When Hg on Ti's site in tetragonal SrTiO3 (I4/mcm) (net spin 1 μB at charge +1 and 0 μB at charge 0, in a metastable form at charge +1) is calculated with HSE (remark: one charge is never the lowest (negative U); depends on the cell's size; may include a distortion of the host itself), the mass-weighted structural difference ΔQ = (Σ mi ΔR_i²)^½ between charge states +1 and 0 is 4.75 amu^½ Å and the largest atomic displacement between the +1 and 0 charge states is 0.33 Å.
When the etch step (*O)SiF3 + SF4(g) → *OSF3 + SiF4(g) (SF4 breaking the last Si-O back bond; once the site has reacted with 1 HF) on (0001) face of alpha-quartz SiO2 bearing 9.7 geminal silanols per square nanometer (1.44 nm² cell) is calculated with transition-state theory on HSE06-D3(BJ)//r2SCAN+rVV10 (remark: r2SCAN+rVV10 missed its lab check on barriers; the saddle may be that of another motion; this method's largest rise lies between other states), the base-10 log of the barrier-crossing rate constant (s⁻¹) at 25 °C, intermediate as initial state is -13.9 and the base-10 log of the barrier-crossing rate constant (s⁻¹) at 250 °C, intermediate as initial state is -2.2.
We ran r2SCAN ΔSCF on Sr_La–Zr_La in A-type lanthanum oxide (charge 0, atom: Zr with 5 O at 2.04 to 2.20 Å, part of the defect) (remark: such values missed their lab check, which had only other elements) and found that its Zr 3d XPS chemical shift vs. Zr on the La site (q = +1) is -0.24 eV, its initial-state component of the Zr 3d XPS chemical shift, referenced to zirconium substituting for lanthanum in the +1 charge state is -0.31 eV and its final-state contribution to the Zr 3d core-level shift relative to Zr on the La site in charge state +1 is 0.07 eV.
We ran ωB97M-V/SMD//B3LYP-D4 on the first transition state in the aqueous cleavage of the Sn-O bond of Sn(OH)3-OZn(OH)(H2O)2 (a cluster model of an oxide of In, Ga, Zn or Sn, such as IGZO or ITO) by oxalic acid (3 further explicit waters, etchant at 1 mol/L, a path on which the metal first binds the new group; at this point: Sn-O forms) and found that its Sn–O(leaving group) Wiberg bond index is 0.53, its IAO-derived charge of the tin center is 1.95 e, its IAO-derived partial atomic charge on the O being displaced is -0.95 e and its forming-bond Sn–O Wiberg index is 0.07.
When cleavage along a (111) plane doped with Al at Co sites in cobalt disilicide (Fm-3m) (fluorite-type structure, 2.05 Al per nm² or 1 per 4 primitive cells of the plane, neutral cell, cut between atomic planes 1.53 Å apart, with Si outermost on both sides) is calculated with r2SCAN+rVV10 on r2SCAN geometries (remark: not checked against measurements), the relaxed ΔW_sep per Al atom (bulk-to-surface E_seg, negative if embrittling) is -1.27 eV, the relaxed (W_sep − W_sep,pure)/W_sep,pure is -10.9 % and the relaxed cleavage energy (sum over both faces) is 3.42 J/m2.
When a Ca_Ga center in alpha-gallium nitride (charge 0, spin 1/2, about Cs symmetry, nucleus: Ca with 4 N at 2.20 to 2.26 Å, part of the defect, 2.26 Å from the atom with the most spin) is calculated with HSE, the ⁴³Ca quadrupolar coupling constant CQ is -3.74 MHz, the ηQ is 0.28, the integrated spin magnetization in the atom's Voronoi volume is 0.042 electrons, the s-orbital spin population in the atom's PAW sphere is 0.004 electrons, the net p-electron spin within the atom's projector augmented-wave sphere is 0.011 electrons and the d-orbital spin population in the atom's PAW sphere is 0.027 electrons.
When Ir substituting for one Ru atom at a depth of 2.1 Å in Al/Ru-terminated RuAl(110) is calculated with BEEF-vdW on rescaled rev-vdW-DF2 geometries (remark: the same calculation in rev-vdW-DF2 missed its lab check on pure metals), the substitutional energy of Ir at the Ru site (μ_Ir and μ_Ru from the pure solids) is -0.73 eV and the energy of segregation from the corresponding site 4.2 Å deep to this site (negative if favorable) is 0.08 eV.
When Mg_Hf–S_O in m-hafnium oxide (charge +1, spin 1/2, on the O site with 3 Hf at a mean 2.08 Å, about C1 symmetry, nucleus: O with 3 Hf at 2.10 to 2.18 Å and 1 Mg at 2.13 Å, 2.92 Å from the atom with the most spin) is calculated with r2SCAN on HSE06 geometries (remark: this charge is never the stable one), the integrated spin magnetization in the atom's Voronoi volume is 0.023 electrons.
When a Zn atom (bonded to 4 O; 2.30 Å from the defect) at interstitial H (charge +1; as a hydroxyl; nearest metals Zn at 2.2 Å, Zn at 2.3 Å, Zn at 2.5 Å, Zn at 2.7 Å and Zn at 2.7 Å) in non-crystalline In-Zn oxide of metal composition In:Zn = 1:3 is calculated with HSE06 on r2SCAN geometries (remark: such values missed their lab check; a learned potential made the glass; the sign means little, as η is near 1), the C_Q(⁶⁷Zn) is -17.7 MHz.
We ran PW6B95-D3(BJ)//ωB97X-D3(BJ) on the abstraction reaction Al(CH3)3 + CF3 → Al(CH2)(CH3)2 + CHF3 in the gas phase (remark: the same calculation in ωB97M-V missed its lab check on activation energies) and found that its H(TS) − H(separated reactants) at 298 K on the doublet (S = 1/2) surface is 24.4 kJ mol⁻¹.
We ran r2SCAN+rVV10 on the band of the O-H stretch of hydrogen-bonded OH bonded to two Al and Ti (the lower in wavenumber of 2 such; one mode per cell) at the reacting site after the step O-SiMe3* + TiCl4 → O-TiCl3* + SiMe3Cl (earlier: SiMe3(NMe2) binds at O-H and loses NMe2 as HNMe2) on hydroxylated α-Al2O3(0001) slab bearing 15.3 bridging OH per square nanometer of surface (1.4 nm² cell) (remark: such values missed their lab check in r2SCAN+rVV10; the product may have lower forms) and found that its harm. freq. is 3427 1/cm and its ω_harm (D in place of H) is 2495 1/cm.
We ran r2SCAN with semicore states on an In atom (bonded to 6 O at 2.12 to 2.23 Å) in non-crystalline In-Zn oxide of metal composition In:Zn = 2:1 (defect-free, quenched sample 6) (remark: such values missed their lab check, which had only other elements; a learned potential made the glass) and found that its QCC C_Q for In-115 is -110 MHz.
When a Zn atom (bonded to 4 O; 3.77 Å from the defect) at an O vacancy holding one H (charge -1; as H on metal; the missing O was bonded to 3 In; nearest metals In at 1.7 Å, In at 1.7 Å, In at 2.2 Å, Zn at 3.1 Å and Zn at 3.3 Å) in amorphous InGaZnO4 of low density (4.75 g/cm³) is calculated with r²SCAN (remark: not checked against measurements; a learned potential made the glass; it may ionize in a larger cell; metals trap two of the electrons, and in HSE06 such forms are almost never as stable as charge +1; without the cell's charged background, about 0.2 eV higher per unit of positive charge; with the core hole its sign may differ), the initial-state Zn 1s core-level binding energy shift relative to the Zn average in the defect-free film is 0.24 eV and the Zn 1s binding energy shift without final-state effects, relative to the same atom in the absence of the defect is 0.11 eV.
We ran r2SCAN ΔSCF on HSE06 geometries on a Hf atom (bonded to 5 O at 1.96 to 2.32 Å and 1 Zr at 3.63 Å; 2.1 Å from the defect's centre; 0.9 Å into the amorphous Hf0.5Zr0.5O2 from the interface) at an O vacancy (charge 0; 2.7 Å into the amorphous Hf0.5Zr0.5O2 from the interface) in a stack of amorphous Hf0.5Zr0.5O2 on amorphous SiO2 (remark: atoms' shifts narrowly missed their lab check; one small model of the interface; the frozen core made Hf's shifts 21% too large in test molecules) and found that its Hf 4f core-level shift with respect to the mean binding energy in the interior of a-Hf0.5Zr0.5O2 without the defect is -0.88 eV.
When a Ga atom (with a share of the trapped electrons; neighbours O at 1.86, 1.90 and 1.95 Å; nearest metal Zn at 2.40 Å; 4.0 Å from the defect) at interstitial H (charge -1; as a hydroxyl; nearest metals Zn at 2.4 Å, Ga at 2.4 Å, Zn at 2.4 Å, Zn at 2.6 Å and Ga at 3.2 Å) in non-crystalline Ga-Zn oxide of metal composition Ga:Zn = 1:1 is calculated with r2SCAN ΔSCF (remark: not checked against measurements; a learned potential made the glass; metals trap two of the electrons; includes a lasting rearrangement of the glass; without the cell's charged background, about 0.2 eV higher per unit of positive charge), the Ga 2p core-level binding energy shift relative to the Ga average in the defect-free film is -0.66 eV.
When the step along [0-11] (that of faces tilted towards (100)) on the (211) surface of W (Im-3m) (unreconstructed, one layer high, from the vicinal (12 5 5) surface with terraces 15.5 Å wide) is calculated with GGA-PBEsol (remark: such dipoles came out smaller than the few measured ones), the step-induced dipole moment μ per edge repeat (μ > 0 lowers the work function) is 0.215 D.
We ran optB88-vdW//rev-vdW-DF2 on the reaction Rh(EtCp)(chd)* + H* → Rh(chd)* + EtCpH* on Rh(211) (EtCpH: 1-ethylcyclopentadiene, chd: 1,3-cyclohexadiene) (remark: this method puts whole depositions too far uphill; an adsorbate's ring lies on the surface, and has nearly left its metal) and found that its reaction energy with each species adsorbed separately is -1.43 eV.
When the gas-phase reaction Hf(CH3O)3Cp + HOSiH2OSiH2OH → Hf(OSiH2OSiH2OH)(CH3O)3 + CpH (second reactant: a molecular model of a pair of neighbouring silanols; surface modeled: silica) is calculated with transition-state theory with Eckart tunneling on ωB97M-V//ωB97X-D3(BJ) (remark: not checked against measurements; a proton relay through the neighboring OH wasn't searched, and can be far lower; another of the model's groups binds in the highest saddle, which may lie too low), the log10 per-collision reaction probability (HPL, 200 °C) is -6.8.
We ran HSE on a Si dangling bond (backed by three Si, a centre of the Pb family) near the interface of SiO2/Si(001) (model 2) (1.2 Å into the Si from interface 2, total charge 0, reaction: Si-H + NH3 → Si-NH2 + H2) (remark: one path at one site in one model; the bonds that change differ from those named; the products have a lower arrangement; not checked against measurements) and found that its reverse activation energy is 0.62 eV and its reaction energy, ΔE is 1.35 eV.
We ran HSE on Ta_Zr–H_i in monoclinic zirconia (in its lowest form at each charge) (remark: not checked against measurements) and found that its P_min (q = 0), lowest principal value of the elastic dipole tensor Pij (P > 0 for expansion) is -6.8 eV, its P2 (q = 0), elastic dipole tensor eigenvalue with P1 ≤ P2 ≤ P3 (positive for expansion) is -2.4 eV and its largest principal value of the elastic dipole tensor in charge state 0 (positive for lattice expansion) is -0.8 eV.
We ran r²SCAN on Bi substituting for Al at the Σ9 (221)[1-10] symmetric tilt grain boundary in fcc Al (one Bi atom per 0.48 nm² of boundary, pulled along its normal at 0 K with the lateral lattice held, 80-site bicrystal 5.6 Å across at its narrowest with boundaries 14 Å apart, strain counted from the clean bicrystal's length, tension positive) and found that its σn at ε = 0% is -2.1 GPa and its σn at ε = 3% is 1.2 GPa.
When CH3CHCHC adsorbed on Al-terminated Ni2Al3(10-11) is calculated with optB88-vdW//rev-vdW-DF2 (remark: the same calculation in rev-vdW-DF2 missed its lab check), the E_f (vs. CH4(g), H2(g)) is 3.13 eV.
We ran r²SCAN on In-doped polar orthorhombic ZrO2 (Pca2₁) with In on 6.25% of cation sites and charge-compensating vacancies on 1.56% of O sites (clamped to the polar phase's (111) plane at 0% biaxial strain, in its own lowest orientation, one quasi-random Zr30In2O63 cell) (remark: not checked against measurements) and found that its smallest pseudocubic lattice constant is 5.080 Å, its intermediate edge length of the pseudocubic cell is 5.109 Å and its maximum pseudocubic lattice parameter is 5.293 Å.
We ran r2SCAN+rVV10 on (Mg, Nb)-codoped t-HfO2 (P42/nmc) with dopants on 6.25% and 12.5% of cation sites, respectively (stress-free, one quasi-random Hf26Nb4Mg2O64 cell) (remark: this method missed its lab check; the tetragonal cell is distorted, and is tetragonal only on average) and found that its ΔE vs. Pca2_1 is 53.5 meV per formula unit.
We ran r2SCAN ΔSCF on r2SCAN+rVV10 geometries on a Cl atom (in Cl4Ta; bonded to Ta, and to Ti of the surface; one of 4 alike) of the adsorbed product of the step TaCl5 → TaCl4* + Cl* on bare, unpassivated (100) TiN (coverage 0.86 per nm²) (remark: not checked against measurements; the product may have lower forms) and found that its ΔEB(Cl 2p3/2) + Φ(adsorbate-free surface), relative to the average over 5 Cl bonded to Ta in gaseous TaCl5 is -3.76 eV, its initial-state part of the Cl 2p3/2 shift (relative to Cl bonded to Ta in gaseous TaCl5, a mean over 5 such atoms, after adding the adsorbate-free surface's work function) is -1.61 eV and its final-state (screening) part of the Cl 2p3/2 shift (relative to Cl bonded to Ta in gaseous TaCl5, a mean over 5 such atoms, after adding the adsorbate-free surface's work function) is -2.15 eV.
We ran r²SCAN on an O atom (bonded to 3 Ga; 3.09 Å from the defect) at an O vacancy holding one H (charge -1; as H on metal; the missing O was bonded to 3 Ga; nearest metals Ga at 1.5 Å, Ga at 2.0 Å, Zn at 2.7 Å, Ga at 2.8 Å and Zn at 3.4 Å) in amorphous Ga-Zn oxide (Ga:Zn = 2:1) (remark: such values missed their lab check; a learned potential made the glass; metals trap two of the electrons) and found that its oxygen-17 quadrupolar coupling C_Q is 5.26 MHz and its asymmetry parameter η of the electric field gradient tensor is 0.42.
When the reaction SiF3-OAl(OH)2(H2O) + HF + H3O⁺ (aqueous Si–O cleavage, Al silicate cluster model) (3 further explicit waters, etchant at 1 mol/L, its parts already together, associative path) is calculated with ωB97M-V/C-PCM//B3LYP-D4 (remark: this method missed its lab check; the change with temperature is unreliable; the metal has fewer neighbors than in many solids, so may react far more easily than its film; the metal may hold too few waters; forms with a further bridge, which can be much lower, were left out), the lg(k/s⁻¹) per bond from Eyring theory at 80 °C and c(preassociated etchant) = 1 mol/L is 6.4.
When the etch step Br2(g) → Br (on a further Ge and a further Ge) + Br (on a further H), with the surface's Ge-Ge and Ge-H parted, which frees HBr (the first reaction of Br2 near the Ge-Ge back bond of (*Ge)GeBr3; once the site has reacted with 2 HBr) on Ge(111) capped by a monolayer of H, one on each topmost Ge (1.25 nm² cell) is calculated with rev-vdW-DF2//r2SCAN+rVV10 (remark: not checked against measurements), the E_ads before reaction (negative = bound) is -0.48 eV and the reaction energy with the separated reactants as the zero of energy is 0.00 eV.
When a C atom (bonded to 3 H and N; C-N 1.50 Å; one of 3 alike) of intact adsorbed Hf(NEtMe)4 on clean β-Si3N4(0001) slab (coverage 0.67 per nm²) is calculated with HSE06 ΔSCF on r2SCAN+rVV10 geometries (remark: its lab check passed, but had no case like this; the surface is metastable, as it has a lower form; partly dissociated, with a bond stretched by over 18%), the BE(C 1s) relative to E_vac of the surface prior to adsorption (single-line experimental calibration) is 291.18 eV.
When one Ge interstitial in organosilicate glass (SiCOH) with one CH3 per Si (charge +1, Fermi level at mid-gap, mean over cells' lowest sites) is calculated with HSE06 on r2SCAN geometries (remark: not checked against measurements; the glass is a bond-switching model), the insertion energy relative to an isolated Ge atom is -0.35 eV.
When NiCp(NO) adsorbed on Al-terminated NiAl(100) is calculated with RPBE//rev-vdW-DF2 (remark: the same calculation in rev-vdW-DF2 missed its lab check on binding energies; an adsorbate's ring lies on the surface, and has nearly left its metal), the harmonic Gibbs free energy of adsorption at 10 Pa and 200 °C is -0.80 eV, the harmonic Gibbs free energy of adsorption at 10 Pa and 300 °C is -0.51 eV and the harmonic Gibbs free energy of adsorption at 10 Pa and 400 °C is -0.23 eV.
When a Ga atom (bonded to 4 O; 3.68 Å from the defect) at an O vacancy (charge 0; the missing O was bonded to 1 In, 1 Ga and 2 Zn; nearest metals In at 1.7 Å, Zn at 1.9 Å, Zn at 2.2 Å, Ga at 2.6 Å and In at 3.6 Å) in non-crystalline In–Ga–Zn oxide with [In]:[Ga]:[Zn] = 3:2:1 is calculated with LAK on r2SCAN geometries (remark: such values missed their lab check; a learned potential made the glass; includes a lasting rearrangement of the glass), the gallium-71 quadrupolar coupling C_Q is 5.2 MHz.